Simulation summary

* Hf₂TiSe₃Te₃ in P3m1, #156, at 0.5 gigapascals: PBEsol+DMFT largest paramagnetic-state d-shell local moment at long times 0.114 Bohr magnetons, largest instantaneous d-electron local moment 1.529 Bohr magnetons, mass enhancement m*/m 1.091
* Ta₅V intermetallic in P4/mmm, #123, uniaxial strain ∥ [110]: +3%, transverse dimensions constant: PET-OMat-S (machine-learned potential) elastic strain energy 10.65 meV per atom, σ_uniaxial (tensile > 0) 6.394 GPa
* Ta₂Se₅ (tantalum selenide) in C2/c, #15: DFT (PBEsol) average volume per atom 23 Å3/atom
* Ti₂MoCu intermetallic in P4/mmm, #123: r2SCAN meta-GGA formation energy -0.1 eV per atom
* La₂Al₂Te (lanthanum aluminum telluride) in R3̄m, #166: DFT (PBEsol) C33 82.26 GPa, C44 54.28 GPa, isotropic Poisson ratio (VRH) 0.232, longitudinal wave velocity of the polycrystalline aggregate 4.661 km s⁻¹, transverse sound velocity vt of the polycrystalline aggregate 2.755 km s⁻¹, ΘD (elastic) 299.9 K
* Ag2NaTa3O9 in P-3m1: r2SCAN+D3(BJ)-ATM directionally averaged hole effective mass (harmonic mean) 1.750 m_e
* Ga₂SiTe in I4̄2d, #122: mTASK conduction-band effective mass 0.18 m_e
* Cs₂SI₂Cl₂Br₂ in Fmmm, #69: DFT (PBEsol) (remark: doubtful) direction-averaged optical dielectric constant 10.36, n_avg (long-wavelength limit, mean over directions) 3.218
* HfSnO₄ (hafnium tin oxide) in P4̄2₁m, #113: DFT (PBEsol) lowest optical phonon frequency at Γ (imaginary shown as negative) 93.76 cm^-1, κL (⊥ c, 300 K) 16.53 W/mK
* WCu₂Ag intermetallic in P4/mmm, #123: r2SCAN meta-GGA calculated energy gap 0.0 eV
* Ca₃AsBrCl₂ in P4/mmm, #123: HSE06 hybrid DFT conduction-band effective mass 0.41 m_e
* Cd₅S₃Te₂ in I4̄m2, #119, uniaxial strain ε = -0.75% along [001]: HSE06 hybrid DFT strain averaged over the two transverse directions 0.294 %